Formula & Symmetry & Case & Theory & Remark & Result & experiment \\
\hline
V$_{2}$Ir$_{3}$Cu$_{3}$ & #115 & pressurized to 15 GPa & WC & - & DOS within ~0.2 eV of E$_{F}$ 0.946 states/eV per atom & - \\
Pd$_{3}$NiGe$_{4}$ & #6 & pressurized to 2.5 GPa & DFT-PBE & - & DOS within ~0.2 eV of E$_{F}$ 0.304 states/eV per atom & - \\
TaRuRhCo & Pmmm & +3% uniaxial strain along [010], other dimensions held & DFT-PBE & - & DOS within ~0.2 eV of E$_{F}$ 0.937 states/eV per atom; average Fermi velocity 3.671 10⁵ m/s & - \\
CoZrP$_{2}$ & #129 & +3% strain along [001], no Poisson relaxation & DFT-PBE & - & DOS within ~0.2 eV of E$_{F}$ 0.633 states/eV per atom; energy relative to the unstrained structure 10.22 meV/atom; axial stress under uniaxial loading (tensile positive) 7.423 GPa & - \\
VNi2 & I4/mmm & - & DFT (LDA) & - & DOS within ~0.2 eV of E$_{F}$ 0.800 states/eV per atom; average Fermi velocity 2.267 10⁵ m/s & - \\
Pb$_{2}$NbSnO$_{6}$ & #123 & - & DFT-PBE & - & DOS within ~0.2 eV of E$_{F}$ 0.347 states/eV per atom & - \\
GaSbSeTe$_{2}$ & #12 & - & DFT (LDA) & - & DOS within ~0.2 eV of E$_{F}$ 0.343 states/eV per atom & - \\
Cu$_{2}$ZrP$_{2}$ & #164 & uniaxial strain ∥ [0001]: -1.2% & DFT-PBE & - & DOS within ~0.2 eV of E$_{F}$ 0.136 states/eV per atom & - \\
ReMoSe4 & P-6m2 & - & MS2 & - & DOS within ~0.2 eV of E$_{F}$ 0.549 states/eV per atom; spin polarisation of the electronic states near the Fermi level 19.33 %; maximum atom-resolved spin moment 0.423 μB & - \\
Ti2S3Te & P3m1 & +2% biaxial strain in the (0001) plane & DFT-r2SCAN & - & DOS within ~0.2 eV of E$_{F}$ 0.526 states/eV per atom & - \\
Ba2RuSnO6 & I4/mmm & on the lattice of Sr2RuSnO6 & DFT-PBE & - & DOS within ~0.2 eV of E$_{F}$ 0.444 states/eV per atom; spin polarisation of the electronic states near the Fermi level -92.71 %; maximum atom-resolved spin moment 1.375 μB & - \\
ScBSe$_{3}$ & #119 & under biaxial strain of +3% in the (001) plane & DFT-r2SCAN & doubtful & DOS within ~0.2 eV of E$_{F}$ 0.147 states/eV per atom & - \\
Al (aluminum) & - & - & DFT (LDA) & - & DOS within ~0.2 eV of E$_{F}$ 0.369 states/eV per atom; average Fermi velocity 15.12 10⁵ m/s; G$_{Hill}$ 36.38 GPa; isotropic Young's modulus in the Voigt–Reuss–Hill (VRH) scheme 95.31 GPa; elastic stiffness c11 129.0 GPa; elastic stiffness c12 60.91 GPa & shear modulus 26 GPa (bulk), Young's modulus 69 GPa (293 K), C11 108 GPa (fcc, single crystal, 298 K), C12 61.3 GPa (cubic, single crystal, 298 K) \\
tetragonal tungsten disilicide & #139 & -3.6% strain along [001], no Poisson relaxation & DFT-PBE & - & DOS within ~0.2 eV of E$_{F}$ 0.080 states/eV per atom; energy relative to the unstrained structure 34.01 meV/atom; axial stress under uniaxial loading (tensile positive) -22.68 GPa & - \\
YNi2B2C & I4/mmm & - & r²SCAN+rVV10 & - & DOS within ~0.2 eV of E$_{F}$ 0.442 states/eV per atom & - \\
Mo6AlIn & Pm-3 & - & DFT-r2SCAN & - & DOS within ~0.2 eV of E$_{F}$ 0.482 states/eV per atom & - \\
GeSiCSn & #160 & - & DFT-PBE & - & DOS within ~0.2 eV of E$_{F}$ 0.048 states/eV per atom & - \\
beta1-NiZn & P4/mmm & - & DFT-r2SCAN & - & DOS within ~0.2 eV of E$_{F}$ 0.286 states/eV per atom; average Fermi velocity 7.726 10⁵ m/s & - \\
Rb$_{3}$Sr & #221 & - & DFT-r2SCAN & - & DOS within ~0.2 eV of E$_{F}$ 1.045 states/eV per atom; average Fermi velocity 5.172 10⁵ m/s & - \\
TaMo$_{3}$S$_{8}$ & - & freestanding sheet & r²SCAN+rVV10 & - & DOS within ~0.2 eV of E$_{F}$ 0.242 states/eV per atom & - \\
β-zirconium & #229 & - & DFT (LDA) & - & DOS within ~0.2 eV of E$_{F}$ 1.542 states/eV per atom; average Fermi velocity 4.484 10⁵ m/s & - \\
Sb$_{2}$GaP$_{2}$As & #156 & same cell size and shape as In$_{2}$GaP$_{2}$As & DFT-r2SCAN & - & DOS within ~0.2 eV of E$_{F}$ 0.402 states/eV per atom & - \\
ReSeTe & - & freestanding sheet & DFT-r2SCAN & - & DOS within ~0.2 eV of E$_{F}$ 0.332 states/eV per atom & - \\
HfSnS$_{4}$ & #115 & - & vdW-DF & doubtful & DOS within ~0.2 eV of E$_{F}$ 0.131 states/eV per atom & - \\